Simulation summary

| Compound | Case | Method | Remark | Core-level Si 2p3/2 binding energy (from the vacuum level of the adsorbate-free surface, calibrated to one measured line) [eV] | Core-level Si 2p3/2 binding-energy shift (relative to the substrate's own line) [eV] | Initial-state part of the Si 2p3/2 shift (relative to the substrate's own line) [eV] | Final-state (screening) part of the Si 2p3/2 shift (relative to the substrate's own line) [eV] |
|---|---|---|---|---|---|---|---|
| dried amorphous SiO2, with strained, exposed Si and 1.4 free OH per nm² | surface Si atom (bonded to 4 O, and to P of the adsorbate; 1.5 Å below the adsorbate-free surface's top heavy atom) beside intact adsorbed PH3, coverage 0.69 per nm² | r2SCAN ΔSCF on r2SCAN+rVV10 geometries | its lab check passed, but had no case like this; one small patch, and a learned potential made the glass; the surface is metastable, as it has a lower form | 109.27 | 0.45 | 0.85 | -0.40 |